Simulation summary

[r2SCAN] tetragonal FeCoB (I4_1/amd, No. 141): strain at the best simple match to GaAs(001) that keeps its symmetry = 3.1 %